Calculated properties

CNTi2Zr2 in No. 65
functional: DFT (r2SCAN)
average volume per atom: 15 Å³ per atom

C4MoNbTa2 in No. 47
functional: hybrid DFT (HSE06)
remark: doubtful: it includes the strain energy of another functional's geometry
E_form: -0.5 eV/atom